DFT results

Q: What does optB88-vdW give for FeNi in Pm-3m (remark: doubtful: it includes the strain energy of another functional's geometry)?
A: The energy of formation is 0.10 eV per atom.

Q: What does r²SCAN give for Al2NiRu in P4/mmm (remark: doubtful: it includes the strain energy of another functional's geometry)?
A: The energy of formation is -0.75 eV per atom.

Task: estimate the MACE-MPA-0 (machine-learned potential) result for FeCoMn2 in Fm-3m.
Answer: energy of formation 0.01 eV per atom

Task: estimate the PET-OMat-S (machine-learned potential) result for NiCu2Co in P3m1.
Answer: energy of formation 0.05 eV per atom

Task: estimate the PET-MAD-S 1.6 (machine-learned potential) result for Zn7S4Se3 in R3m (R3m order with 43% unlike pairs).
Answer: energy of formation -0.95 eV per atom

Task: estimate the rVV10 result for Al2Ta3Ti3C4 in P3m1 (remark: doubtful: it includes the strain energy of another functional's geometry).
Answer: energy of formation -0.67 eV per atom

Task: estimate the LAK result for Ge3Si in R3m (remark: doubtful: it includes the strain energy of another functional's geometry).
Answer: energy of formation 0.05 eV per atom

Q: What does PBEsol give for cotunnite-type calcium fluoride?
A: The energy of formation is -3.90 eV per atom.
Experimentally, CaF2 (Fm-3m) has a formation enthalpy of -1215 kJ/mol (298.15 K).